| formula | case | method | remark | result |
|---|---|---|---|---|
| a free-standing (0001) film of 6 cation layers cut from wurtzite (P63mc) AlN | 2×2 cell, with 1 × (NH2⁻ added on the positive face and H⁺ added on the negative face) per 33 Å² cell | r2SCAN+rVV10 | not checked against measurements; unsure, as the film's gap is nearly or fully closed in r2SCAN+rVV10; without spin, though a triplet is lower in r2SCAN+rVV10; it may have no barrier to the lower form; sensitive to the arrangement of H; only metastable | vacuum level at the polarization's positive face minus that at its negative face -2.95 eV |
| unsupported (111) nanosheet comprising 8 cationic layers of orthorhombic Pca21-Hf0.5Zr0.5O2 | polar c axis, alternating Hf/Zr planes, 4 × (O → 2 F) per 45 Å² surface cell on each side | r2SCAN+rVV10 | not checked against measurements | vacuum level at the polarization's positive face minus that at its negative face -1.93 eV; change in ionisation energy from the bare film (from the bulk band edge, mean of both faces) 1.53 eV |
| unsupported (001) nanosheet comprising 6 cationic layers of orthorhombic Pca21-HfO2 | c as the polar axis, each termination takes up 1 HF per cell of area 26 Å², terminations named for their as-cleaved polarity | r2SCAN on r2SCAN+rVV10 geometries | not checked against measurements; the film left that phase as it relaxed, and what it became depends on the search; sensitive to the arrangement of H | vacuum level at the polarization's positive face minus that at its negative face -0.25 eV |
| unsupported (111) nanosheet comprising 5 cationic layers of orthorhombic Pca21-ZrO2 | polar c axis, coverage of 1 HCl per 46 Å² on each face | PBEsol on r2SCAN+rVV10 geometries | not checked against measurements; it may have no barrier to the lower form; sensitive to the arrangement of H; only metastable | vacuum level at the polarization's positive face minus that at its negative face -1.21 eV |